Calculated properties

Compound	Space group	System	Method	Remark	Result
WSTe	R3m	sheet, 1 layer	GW (G₀W₀@r2SCAN)	-	calculated band gap 2.22 eV
La3Pt2NiZn3	P-62m	-	HSE	-	density of states within about 0.4 eV of the Fermi level 0.549 states/eV per atom
Sc4In3N7	Immm	neutral Sc vacancy (site 2 of 2), 28-atom cell	r²SCAN	-	net spin moment of the cell 2.972 μB; largest spin moment on one atom 0.452 μB
HfNb$_{2}$Sn	#11	-	HSE	-	density of states within about 0.2 eV of the Fermi level 0.613 states/eV per atom
ScZr2Rh4Zn	R-3m	-	GGA-PBEsol	doubtful: the cell is unstable against strain in DFT	elastic constant C11 244.8 GPa; elastic constant C12 167.7 GPa; elastic constant C13 132.7 GPa; elastic constant C33 272.8 GPa; elastic constant C44 7.70 GPa
ordered MgSe$_{0.5}$Te$_{0.5}$	#156	-	GGA-PBEsol	-	calculated band gap 1.70 eV
Ba$_{2}$Mg$_{6}$In	#12	(100) surface plane, 10.6 Å slab	GGA-PBEsol	-	surface energy 0.53 J/m2
Ni$_{6}$Zn$_{2}$N	-	film with its surfaces parallel to the (111) planes, thickness ≈ 12 Å, indices referred to the ordered cell, Cu substituted for the outermost Ni	GGA-PBEsol	-	work function 4.98 eV
AuIn	-	(001) film, about 13 Å thick, with Pd for the outermost In	HISS+SOC	-	work function 4.62 eV
Cu2In	Cmcm	-	r²SCAN	-	density of states within about 0.4 eV of the Fermi level 0.264 states/eV per atom
Ca$_{3}$Pd$_{2}$	#127	B$_{i}^{0}$ center, supercell of 30 atoms, under calcium-rich conditions	GGA-PBEsol	-	formation energy 1.30 eV
NbAsSe$_{5}$	-	Ti$_{Nb}$ center in a sheet, substitution level 1/4	r²SCAN	doubtful	work function 4.82 eV
ordered Hf$_{0.75}$Ti$_{0.25}$Se$_{1.5}$Te$_{0.5}$	#10	Sb$_{Se}$ center (next to 3 Hf), substitution level 1/24	r2SCAN+D3(BJ)	-	substitution energy 2.62 eV
Pt$_{2}$SnBi	#187	(11$\bar{2}$0) surface plane, 10.6 Å slab	r2SCAN-L	doubtful: it includes the strain energy of another functional's geometry	surface energy 0.73 J/m2
ScAl$_{2}$P$_{3}$	#187	Al$_{Sc}^{0}$ center, simulation box of 24 atoms	r²SCAN	-	mean outward shift of the defect site's first shell of neighbours -0.036 Å; largest shift of a host atom 0.036 Å
VPd6In	P4/mmm	Mo substituting for V, 1 in 4	GGA-PBEsol	-	density of states within about 0.4 eV of the Fermi level 0.664 states/eV per atom; spin polarisation near the Fermi level 29.20 %; net spin moment of the cell 1.915 μB; largest spin moment on one atom 0.713 μB